PdAu₂ (Fmmm, no. 69) / EAM (force field) / V/N 16.2 Å^3/atom
Ag4Cl2IBr (I-4) / AM05 (remark: doubtful: it includes the strain energy of another functional's geometry) / enthalpy of formation -0.32 eV per atom
FeNi₃S₄ (P4̄3m, no. 215) / DFT (PBEsol) / N(E) within ~0.2 eV of EF 0.581 states/eV per atom / spin polarisation of the electronic states near the Fermi level 49.91 % / G_VRH 28.38 GPa / Hill Young's modulus EH 72.64 GPa / c11 106.6 GPa / c12 29.12 GPa
anatase titanium dioxide (I4₁/amd, no. 141), [001]–[110] shear strain: +0.75% / GFN1-xTB (tight binding) / E_strain 0.066 meV/atom / shear stress σs 0.310 GPa
PbMg₂Se₂Te (P3m1, no. 156) / PET-OMAD-S (machine-learned potential) / G_VRH 28.37 GPa / Hill Young's modulus EH 72.25 GPa / c11 85.48 GPa / c12 33.89 GPa / c13 37.59 GPa / c33 89.02 GPa
BaNiTe₂O₈ (R3̄, no. 148) / PBEsol+SOC / magnetic moment 0.17 μ_B/atom
niobium tetratelluride (P4/mcc, no. 124), (100) in-plane biaxial strain of -1.5% / DFT (PBEsol) / E_strain 3.245 meV/atom / average in-plane stress (tensile positive) -1.365 GPa
Zr₄N₃ (Cmmm, no. 65), (001) in-plane biaxial strain of +1.2% / PET-OMAD-S (machine-learned potential) / V/N 13.7 Å^3/atom
HfTi2PdNi3P4 (Pm), on the lattice of HfTi2PdNi3As4 / LAK / N(E) within ~0.4 eV of EF 0.368 states/eV per atom
Cd5Sn3 (P4/mmm), on the lattice of In5Sn3 / optB88-vdW (remark: doubtful) / N(E) within ~0.2 eV of EF 0.487 states/eV per atom
SnTe (Pm-3m) / WC / N(E) within ~0.2 eV of EF 0.700 states/eV per atom / average Fermi velocity 8.104 10⁵ m/s
Ga₃Al₄As₄Sb₃ (R3m, no. 160) / AM05 / computed lowest direct bandgap 0.454 eV